Ga5N2PAs2 (Cm, no. 8) by PW91 (remark: doubtful: it includes the strain energy of another functional's geometry) -> ΔE_f -0.21 eV per atom